DFT (r2SCAN) predicts that Rb2SnH4 in P21/m has a DOS effective mass m_d* of the conduction band of 1.4 m_e, an effective DOS N_c (T = 300 K) of 4.1e+19 per cm³, a gap to the next-higher conduction band of 0.05 eV, a m_h* of 1.5 m_e, a density of states effective mass of holes of 1.5 m_e and an effective density of states in the valence band at 300 K of 4.4e+19 per cm³.
r2SCAN+rVV10 gives Tl3NdSb2Se6 in C2/m a DOS effective mass m_d* of the conduction band of 0.22 m_e, an effective DOS N_c (T = 300 K) of 2.6e+18 per cm³, a gap to the next-higher conduction band of 0.76 eV, a m_h* of 1.1 m_e, a density of states effective mass of holes of 1.9 m_e and an effective density of states in the valence band at 300 K of 6.7e+19 per cm³.
r2SCAN+rVV10 predicts that Fr2Rh3Se4 in Fmmm has a DOS effective mass m_d* of the conduction band of 6.2 m_e, an effective DOS N_c (T = 300 K) of 3.9e+20 per cm³, a separation between the lowest conduction band and the next one of the same spin of 0.13 eV, a m_h* of 4.1 m_e, a density of states effective mass of holes of 4.1 m_e and an effective density of states in the valence band at 300 K of 2e+20 per cm³.
r2SCAN+rVV10 gives C2H5O6P in P21/c a DOS effective mass m_d* of the conduction band of 14 m_e, an effective DOS N_c (T = 300 K) of 1.3e+21 per cm³, a gap to the next-higher conduction band of 0.00 eV, a m_h* of 14 m_e, a density of states effective mass of holes of 14 m_e and an effective density of states in the valence band at 300 K of 1.2e+21 per cm³.
DFT (r2SCAN) predicts that LiPuOTe in P4/nmm has a DOS effective mass m_d* of the conduction band of 4.5 m_e, an effective DOS N_c (T = 300 K) of 2.4e+20 per cm³, a separation between the lowest conduction band and the next one of the same spin of 0.00 eV, a separation between the spin-up and spin-down conduction band minima of 1.40 eV, a m_h* of 6.0 m_e and a density of states effective mass of holes of 4.4 m_e.
r2SCAN+rVV10 gives BaYS2F in P4/mmm a DOS effective mass m_d* of the conduction band of 0.51 m_e, an effective DOS N_c (T = 300 K) of 9.1e+18 per cm³, a gap to the next-higher conduction band of 0.32 eV, a m_h* of 0.65 m_e, a density of states effective mass of holes of 0.82 m_e and an effective density of states in the valence band at 300 K of 1.9e+19 per cm³.
DFT (r2SCAN) gives CaLa2NbO6 in R-3 a DOS effective mass m_d* of the conduction band of 6.4 m_e, an effective DOS N_c (T = 300 K) of 4e+20 per cm³, a separation between the lowest conduction band and the next one of the same spin of 0.00 eV, a separation between the spin-up and spin-down conduction band minima of 0.00 eV, a m_h* of 3.9 m_e and a density of states effective mass of holes of 3.0 m_e.
DFT (r2SCAN) gives Na2CdSi2O6 in Pmn21 a DOS effective mass m_d* of the conduction band of 0.47 m_e, an effective DOS N_c (T = 300 K) of 8e+18 per cm³, a gap to the next-higher conduction band of 1.18 eV, a m_h* of 5.1 m_e, a density of states effective mass of holes of 6.4 m_e and an effective density of states in the valence band at 300 K of 4.1e+20 per cm³.
r2SCAN+rVV10 predicts that C5H5N6NaO in P21/c has a DOS effective mass m_d* of the conduction band of 7.6 m_e, an effective DOS N_c (T = 300 K) of 5.3e+20 per cm³, a gap to the next-higher conduction band of 0.00 eV, a m_h* of 4.8 m_e, a density of states effective mass of holes of 6.8 m_e and an effective density of states in the valence band at 300 K of 4.4e+20 per cm³.
DFT (r2SCAN) gives Li3SbSe3 in R3c a DOS effective mass m_d* of the conduction band of 1.5 m_e, an effective DOS N_c (T = 300 K) of 4.6e+19 per cm³, a gap to the next-higher conduction band of 0.16 eV, a m_h* of 1.5 m_e, a density of states effective mass of holes of 5.1 m_e and an effective density of states in the valence band at 300 K of 2.9e+20 per cm³.
DFT (r2SCAN) predicts that Li4BiSc3S8 in R-3m has a DOS effective mass m_d* of the conduction band of 1.4 m_e, an effective DOS N_c (T = 300 K) of 4.2e+19 per cm³, a gap to the next-higher conduction band of 0.00 eV, a m_h* of 0.84 m_e, a density of states effective mass of holes of 3.0 m_e and an effective density of states in the valence band at 300 K of 1.3e+20 per cm³.
r2SCAN+rVV10 gives C10H11N3O5 in P-1 a DOS effective mass m_d* of the conduction band of 15 m_e, an effective DOS N_c (T = 300 K) of 1.5e+21 per cm³, a gap to the next-higher conduction band of 0.04 eV, a m_h* of 5.1 m_e, a density of states effective mass of holes of 6.9 m_e and an effective density of states in the valence band at 300 K of 4.5e+20 per cm³.
r2SCAN+rVV10 predicts that C13H15BrNO5Re in P-1 has a DOS effective mass m_d* of the conduction band of 6.5 m_e, an effective DOS N_c (T = 300 K) of 4.1e+20 per cm³, a gap to the next-higher conduction band of 0.23 eV, a m_h* of 29 m_e, a density of states effective mass of holes of 14 m_e and an effective density of states in the valence band at 300 K of 1.3e+21 per cm³.
r2SCAN+rVV10 gives Tl2SrPaBr8 in P2/m a DOS effective mass m_d* of the conduction band of 7.1 m_e, an effective DOS N_c (T = 300 K) of 4.7e+20 per cm³, a separation between the lowest conduction band and the next one of the same spin of 0.00 eV, a separation between the spin-up and spin-down conduction band minima of 0.48 eV, a density of states effective mass of holes of 18 m_e and an effective density of states in the valence band at 300 K of 1.9e+21 per cm³.
r2SCAN+rVV10 predicts that Tl5IF4 in C2/m has a DOS effective mass m_d* of the conduction band of 0.59 m_e, an effective DOS N_c (T = 300 K) of 1.1e+19 per cm³, a gap to the next-higher conduction band of 1.25 eV, a m_h* of 1.1 m_e, a density of states effective mass of holes of 5.4 m_e and an effective density of states in the valence band at 300 K of 3.1e+20 per cm³.
r2SCAN+rVV10 predicts that Rb3Bi5Cu2S10 in Pnnm has a DOS effective mass m_d* of the conduction band of 2.4 m_e, an effective DOS N_c (T = 300 K) of 9.2e+19 per cm³, a gap to the next-higher conduction band of 0.00 eV, a m_h* of 1.3 m_e, a density of states effective mass of holes of 6.0 m_e and an effective density of states in the valence band at 300 K of 3.7e+20 per cm³.
r2SCAN+rVV10 predicts that Fr4KCl5 in Immm has a DOS effective mass m_d* of the conduction band of 0.37 m_e, an effective DOS N_c (T = 300 K) of 5.7e+18 per cm³, a gap to the next-higher conduction band of 0.88 eV, a m_h* of 6.5 m_e, a density of states effective mass of holes of 17 m_e and an effective density of states in the valence band at 300 K of 1.7e+21 per cm³.
r2SCAN+U gives Sr2CoTaO6 in C2/m a DOS effective mass m_d* of the conduction band of 5.3 m_e, an effective DOS N_c (T = 300 K) of 3.1e+20 per cm³, a gap to the next-higher conduction band of 0.00 eV, a m_h* of 4.1 m_e, a density of states effective mass of holes of 17 m_e and an effective density of states in the valence band at 300 K of 1.8e+21 per cm³.
r2SCAN+rVV10 gives TlSrPuCl6 in P-31c a DOS effective mass m_d* of the conduction band of 17 m_e, an effective DOS N_c (T = 300 K) of 1.7e+21 per cm³, a separation between the lowest conduction band and the next one of the same spin of 0.00 eV, a separation between the spin-up and spin-down conduction band minima of 1.63 eV, a density of states effective mass of holes of 24 m_e and an effective density of states in the valence band at 300 K of 2.9e+21 per cm³.
DFT (r2SCAN) predicts that La2(HPO3)3·2H2O in P-1 has a DOS effective mass m_d* of the conduction band of 22 m_e, an effective DOS N_c (T = 300 K) of 2.6e+21 per cm³, a gap to the next-higher conduction band of 0.00 eV, a m_h* of 13 m_e, a density of states effective mass of holes of 14 m_e and an effective density of states in the valence band at 300 K of 1.3e+21 per cm³.
r2SCAN+U gives thortveitite-type manganese(II) pyrophosphate in C2/m a DOS effective mass m_d* of the conduction band of 0.50 m_e, an effective DOS N_c (T = 300 K) of 8.9e+18 per cm³, a separation between the lowest conduction band and the next one of the same spin of 0.68 eV, a m_h* of 15 m_e, a density of states effective mass of holes of 17 m_e and an effective density of states in the valence band at 300 K of 1.8e+21 per cm³.
r2SCAN+rVV10 predicts that Tl2ZnSnBr6 in R-3 has a DOS effective mass m_d* of the conduction band of 0.78 m_e, an effective DOS N_c (T = 300 K) of 1.7e+19 per cm³, a gap to the next-higher conduction band of 1.59 eV, a m_h* of 0.83 m_e, a density of states effective mass of holes of 2.2 m_e and an effective density of states in the valence band at 300 K of 7.9e+19 per cm³.
r2SCAN+rVV10 gives Rb3Tl3PbCl8 in R-3m a DOS effective mass m_d* of the conduction band of 0.60 m_e, an effective DOS N_c (T = 300 K) of 1.2e+19 per cm³, a gap to the next-higher conduction band of 0.51 eV, a m_h* of 10 m_e, a density of states effective mass of holes of 17 m_e and an effective density of states in the valence band at 300 K of 1.8e+21 per cm³.
r2SCAN+rVV10 predicts that NaTlOsCl6 in C2 has a DOS effective mass m_d* of the conduction band of 7.1 m_e, an effective DOS N_c (T = 300 K) of 4.8e+20 per cm³, a separation between the lowest conduction band and the next one of the same spin of 0.01 eV, a m_h* of 4.3 m_e, a density of states effective mass of holes of 3.7 m_e and an effective density of states in the valence band at 300 K of 1.8e+20 per cm³.
DFT (r2SCAN) predicts that zinc tetraphosphide (ZnP4) in P21/c has a DOS effective mass m_d* of the conduction band of 0.70 m_e, an effective DOS N_c (T = 300 K) of 1.5e+19 per cm³, a gap to the next-higher conduction band of 0.54 eV, a m_h* of 0.24 m_e, a density of states effective mass of holes of 0.28 m_e and an effective density of states in the valence band at 300 K of 3.6e+18 per cm³.
r2SCAN+rVV10 gives CsLi2HoI6 in R-3 a DOS effective mass m_d* of the conduction band of 5.4 m_e, an effective DOS N_c (T = 300 K) of 3.1e+20 per cm³, a gap to the next-higher conduction band of 0.01 eV, a m_h* of 1.9 m_e, a density of states effective mass of holes of 4.5 m_e and an effective density of states in the valence band at 300 K of 2.4e+20 per cm³.
r2SCAN+rVV10 predicts that Tl2PbI2Cl2 in I4/mmm has a DOS effective mass m_d* of the conduction band of 2.6 m_e, an effective DOS N_c (T = 300 K) of 1.1e+20 per cm³, a gap to the next-higher conduction band of 0.00 eV, a m_h* of 0.36 m_e, a density of states effective mass of holes of 0.70 m_e and an effective density of states in the valence band at 300 K of 1.5e+19 per cm³.
DFT (r2SCAN) gives Y3PdO6 in R-3 a DOS effective mass m_d* of the conduction band of 21 m_e, an effective DOS N_c (T = 300 K) of 2.5e+21 per cm³, a separation between the lowest conduction band and the next one of the same spin of 0.00 eV, a density of states effective mass of holes of 23 m_e, an effective density of states in the valence band at 300 K of 2.8e+21 per cm³ and an energy separation to the next valence band of the same spin of 0.00 eV.
DFT (r2SCAN) gives Ca3Al2N4 in Pnna a DOS effective mass m_d* of the conduction band of 0.43 m_e, an effective DOS N_c (T = 300 K) of 7.1e+18 per cm³, a gap to the next-higher conduction band of 0.51 eV, a m_h* of 4.0 m_e, a density of states effective mass of holes of 8.3 m_e and an effective density of states in the valence band at 300 K of 6e+20 per cm³.
r2SCAN+U gives Li2CoMnCl6 in R3 a DOS effective mass m_d* of the conduction band of 14 m_e, an effective DOS N_c (T = 300 K) of 1.3e+21 per cm³, a separation between the lowest conduction band and the next one of the same spin of 0.48 eV, a separation between the spin-up and spin-down conduction band minima of 1.58 eV, a m_h* of 9.0 m_e and a density of states effective mass of holes of 12 m_e.
DFT (r2SCAN) gives AgSnGeO5 in C2/c a DOS effective mass m_d* of the conduction band of 7.8 m_e, an effective DOS N_c (T = 300 K) of 5.5e+20 per cm³, a separation between the lowest conduction band and the next one of the same spin of 0.00 eV, a m_h* of 5.8 m_e, a density of states effective mass of holes of 7.8 m_e and an effective density of states in the valence band at 300 K of 5.4e+20 per cm³.
DFT (r2SCAN) predicts that Na2HgF4 in I41/amd has a DOS effective mass m_d* of the conduction band of 0.57 m_e, an effective DOS N_c (T = 300 K) of 1.1e+19 per cm³, a gap to the next-higher conduction band of 2.19 eV, a m_h* of 2.3 m_e, a density of states effective mass of holes of 10 m_e and an effective density of states in the valence band at 300 K of 8.3e+20 per cm³.